First-principles data

r2SCAN meta-GGA gives Sn3Ge6Si (R3m) an average volume per atom of 26.1 A^3/atom.
DFT-LDA gives InAl₃P₃Sb (P3m1) a formation energy of -0.34 eV atom⁻¹.